First-principles data

We ran r2SCAN meta-GGA on the (102) surface plane of AgCd<sub>2</sub>GaS<sub>4</sub> (I-42m, tetragonal) and found that its ionization potential is 5.94 eV.
When InZr<sub>4</sub>N<sub>3</sub> (P6<sub>3</sub>/mmc, hexagonal) is calculated with DFT (PBEsol), the D<sub>calc</sub> is 7.54 g/cm³, the energy relative to competing phases is -9 meV/atom and the N(E<sub>F</sub>) is 0.26 per eV per atom.
We ran r2SCAN+rVV10 on LaGe (Pnma) (remark: the magnetic order is undecided) and found that its net magnetization is 0.00 Bohr magnetons per atom.
We ran r2SCAN meta-GGA on LaPt<sub>2</sub>Zn<sub>9</sub> (I4<sub>1</sub>/amd, tetragonal) and found that its V/N is 16.1 Å3/atom.
When Y<sub>2</sub>Si<sub>3</sub>O<sub>3</sub>N<sub>4</sub> (P-42<sub>1</sub>m, tetragonal) is calculated with G0W0 with the Bethe-Salpeter equation (from r2SCAN) (remark: estimated for the indirect exciton, with the direct one at 4.95 eV), the theoretical optical band gap (G0W0-BSE) is 4.24 eV.
We ran r2SCAN meta-GGA on CoZr32Te31 (Cm) and found that its enthalpy of formation is -0.95 eV/atom.
We ran r2SCAN meta-GGA on Rb<sub>2</sub>Sn<sub>3</sub>O<sub>7</sub> (Pnma, orthorhombic) and found that its K<sub>0</sub> is 94 GPa.
We ran r2SCAN meta-GGA on zircon (ZrSiO<sub>4</sub>) and found that its enthalpy of formation is -3.43 eV/atom. As measured, it has a formation enthalpy of -2031.5 kJ/mol (zircon, 298 K).
We ran r2SCAN meta-GGA on La<sub>12</sub>HfNi<sub>23</sub>Rh<sub>36</sub> (P-6m2, hexagonal) and found that its K<sub>0</sub> is 173 GPa.
When beryllium in an interstitial position in Zr<sub>5</sub>Ga<sub>2</sub>C<sub>3</sub> (R-3m, rhombohedral) is calculated with r2SCAN meta-GGA, the E<sub>b</sub> of one added Be atom is 0.68 eV, the effective volume of one added beryllium atom is 0.7 Å3 and the net cell magnetic moment change ΔM for one added Be atom is 0.00 μB.
We ran r2SCAN meta-GGA on Sc<sub>3</sub>Ru<sub>2</sub>ZnC (P4/mmm, tetragonal) and found that its V/N is 15.8 Å3/atom.
When potassium in an interstitial position in MgAl<sub>6</sub>O<sub>10</sub> (Cm, monoclinic) is calculated with r2SCAN meta-GGA, the effective volume of one added potassium atom is 22.8 Å3 and the net cell magnetic moment change ΔM for one added K atom is 0.00 μB.